Simulation summary

crystal & symmetry & case & method & median speed (heat carriers along the worst direction) [km/s] & median lifetime (heat carriers along the worst direction) [ps] \\
\hline
magnesium telluride (MgTe) & R$\bar{3}$m, rhombohedral & at 600 K & r2SCAN+rVV10 & 0.89 & 22 \\